Within r2SCAN, an O vacancy with added N near the interface of amorphous HfO2 on amorphous InGaZn4O7 (2.7 Å into the amorphous InGaZn4O7 from interface 1) (remark: one site in one model; shallow levels aren't counted; includes a wider rearrangement of the stack) is found to have a preferred charge state for a Fermi level at the valence band top of amorphous InGaZn$_{4}$O$_{7}$ of 3 e and an equilibrium charge state at E$_{F}$ = E$_{C}$ in a-InGaZn$_{4}$O$_{7}$ of -1 e.
Within HISS, an O vacancy with added H near the interface of amorphous Al2O3 on amorphous InGaZn4O7 (0.2 Å into the amorphous InGaZn4O7 from interface 2) (remark: one site in one model; shallow levels aren't counted; the passivant doesn't stay bonded at the defect; includes a wider rearrangement of the stack) is found to have a preferred charge state for a Fermi level at the valence band top of amorphous InGaZn$_{4}$O$_{7}$ of 3 e and an equilibrium charge state at E$_{F}$ = E$_{C}$ in a-InGaZn$_{4}$O$_{7}$ of 1 e.